DFT results

Rh(PF3) adsorbed on Al/Rh-terminated RhAl(110) precovered with 7.9 P per nm², 1.01 nm² cell by rev-vdW-DF2 (remark: the surface itself rearranges; the layer rearranges into a lower form than its reference; the search may have missed a lower arrangement of the layer) => net adsorbate charge (Bader partitioning of the electron density) -0.47 e, ΔWF on adsorption 0.30 eV, highest unscaled harmonic adsorbate frequency ω_max 819 cm^-1
Au monomer on bare InAs(110) by transition-state theory on PBEsol with r²SCAN+rVV10's prefactor (remark: the same calculation in r2SCAN+rVV10 missed its lab check on barriers; the search for paths was incomplete; the adatom is metastable, as it's lower once it enters or rearranges the surface; the saddle lies beneath the surface; the prefactor is assumed, and may be tenfold off) => hop frequency per pathway in the second easiest direction at 25 °C 7.3 s⁻¹, hop frequency per pathway in the second easiest direction at 100 °C 1300 s⁻¹, hop frequency per pathway in the second easiest direction at 250 °C 480000 s⁻¹, hop frequency per pathway in the second easiest direction at 400 °C 1.3e+07 s⁻¹
vacancy on the P site near the interface of Al2O3 and In-terminated InP (001), 2.0 Å deep in InP, measured from interface 1 (upper cation-terminated (001) face of InP against Al2O3), 4 In neighbours by r2SCAN meta-GGA (remark: one site in one model; shallow levels aren't counted; includes a wider rearrangement of the stack; a charge may be bound only by the small cell) => stable charge state q at EF = EV (InP) 1 e, lowest-energy charge state with the Fermi level at the InP CBM -1 e
N dangling bond back-bonded to two Si with F added, near the interface of Si3N4 with the polar faces of GaN, GaN(0001)/a-Si3N4, Ga face, interface 1, distance 2.7 Å into a-Si3N4 by r2SCAN meta-GGA (remark: one site in one model; shallow levels aren't counted; a lower structure may be missing; the passivant doesn't stay bonded at the defect; the defect moves or rebonds away from this site) => stable charge state q at EF = EV (GaN) 0.00 e, lowest-energy charge state with the Fermi level at the GaN CBM -2 e